DFT results

1. YFe(BO$_{3}$)$_{2}$ in R$\bar{3}$: hybrid DFT (HSE06) formation energy per atom -2.68 eV atom⁻¹
2. Na4SeO5 in P-1: DFT (r2SCAN) formation energy per atom -1.49 eV atom⁻¹
3. Bi$_{3}$FeO$_{6}$ in Cmc2$_{1}$: DFT (r2SCAN) formation energy per atom -1.32 eV atom⁻¹
4. Mg$_{4}$Zr in C2/m: DFT (r2SCAN) formation energy per atom 0.03 eV atom⁻¹
5. Ag7NiSb8S8 in P1: r2SCAN+rVV10 formation energy per atom -0.10 eV atom⁻¹
6. tetragonal Pt$_{2}$Si: DFT (r2SCAN) formation energy per atom -0.77 eV atom⁻¹; vs measured: formation enthalpy = -213 kJ/mol (298 K)
7. Dy$_{5}$SnSe$_{4}$ in I4/m: r2SCAN+rVV10 formation energy per atom -1.85 eV atom⁻¹
8. NaNb6Te8 in P-3: r2SCAN+rVV10 formation energy per atom -0.60 eV atom⁻¹
9. NaPaO$_{3}$ in Pnma: r2SCAN+rVV10 formation energy per atom -3.33 eV atom⁻¹
10. Ba24Sr11YbO36 in Pmmm, no spin: r2SCAN0 formation energy per atom -2.80 eV atom⁻¹
11. NiGeSb in Pbca: DFT (r2SCAN) formation energy per atom -0.14 eV atom⁻¹
12. Fe$_{12}$GaSi$_{3}$ in R$\bar{3}$m: DFT (r2SCAN) formation energy per atom -0.16 eV atom⁻¹
13. BaPtGa in P2$_{1}$3: DFT (r2SCAN) formation energy per atom -0.92 eV atom⁻¹
14. CsErW$_{2}$O$_{8}$ in C2/c: DFT (r2SCAN) formation energy per atom -2.76 eV atom⁻¹
15. AlAsO$_{3}$ in R$\bar{3}$: r2SCAN+D4 formation energy per atom -2.33 eV atom⁻¹
16. Ag2HgSnSeS3 in No. 7: hybrid DFT (HSE06) formation energy per atom -0.33 eV atom⁻¹
17. RbC$_{4}$O$_{3}$N$_{2}$H$_{4}$Br in P2$_{1}$/c: DFT (r2SCAN) formation energy per atom -0.77 eV atom⁻¹
18. La$_{2}$Au$_{5}$Sn$_{3}$ in C2/c: DFT (r2SCAN) formation energy per atom -0.65 eV atom⁻¹
19. La$_{3}$Mg$_{4}$Rh$_{4}$ in Immm: DFT (r2SCAN) formation energy per atom -0.56 eV atom⁻¹
20. SrIr$_{2}$Ga$_{3}$ in Cmcm: DFT (r2SCAN) formation energy per atom -0.64 eV atom⁻¹
21. Mg$_{3}$Zr$_{5}$ in Pmm2: DFT (r2SCAN) formation energy per atom 0.04 eV atom⁻¹
22. Lu$_{3}$BiSe$_{2}$ in P$\bar{3}$m1: r2SCAN+rVV10 formation energy per atom -1.49 eV atom⁻¹
23. Al$_{7}$HfTa$_{16}$O$_{48}$ in Fmmm: DFT (r2SCAN) formation energy per atom -3.07 eV atom⁻¹
24. cubic BAs: HSEsol formation energy per atom -0.13 eV atom⁻¹
25. Ca$_{2}$Zn$_{15}$Ga$_{2}$ in R$\bar{3}$m: DFT (r2SCAN) formation energy per atom -0.21 eV atom⁻¹
26. half-Heusler LiInGe in F-43m, no spin: r2SCAN+rVV10 formation energy per atom -0.32 eV atom⁻¹
27. Sc$_{4}$TiN$_{5}$ in I4/mmm: DFT (r2SCAN) formation energy per atom -2.12 eV atom⁻¹
28. Ag2MgSiS4 in Pc: DFT (r2SCAN) formation energy per atom -0.79 eV atom⁻¹
29. ThZr3N in P21, no spin: DFT (r2SCAN) formation energy per atom -0.74 eV atom⁻¹
30. MnCd15Sn16As24P8 in P1: r2SCAN+rVV10 formation energy per atom -0.18 eV atom⁻¹
31. TmPdSn in P$\bar{6}$2m: DFT (r2SCAN) formation energy per atom -0.98 eV atom⁻¹
32. LaNiGeH in P4/nmm: DFT (r2SCAN) formation energy per atom -0.75 eV atom⁻¹